DFT results

formula & space group & system & functional & remark & ionization potential [eV] \\
\hline
Sb2SeTe2 & - & neutral Te-on-Se antisite in a sheet, 20-atom cell & DFT-PBEsol & doubtful & 5.10 \\
Cd$_6$S$_2$Se$_3$Te(10$\bar{1}$0) surface & #157 & 6.4 Å film & HSE12s & - & 6.31 \\